An O atom (neighbours In at 2.16 Å (which has 6 O), In at 2.19 Å (6 O), In at 2.20 Å (4 O), In at 2.24 Å (6 O); 3.47 Å from the defect) at interstitial H (charge -1; as H on metal; nearest metals Zn at 1.8 Å, In at 1.8 Å, In at 2.6 Å, In at 3.2 Å and Ga at 3.3 Å) in amorphous InGaZnO4 (a-InGaZnO4) was studied in HSE06 ΔSCF on r2SCAN geometries (remark: not checked against measurements; a learned potential made the glass; usually not the lowest form at this charge; includes a lasting rearrangement of the glass; without the cell's charged background, about 0.2 eV higher per unit of positive charge), where its O 1s core-level binding energy shift relative to the O average in the defect-free film equals -0.55 eV.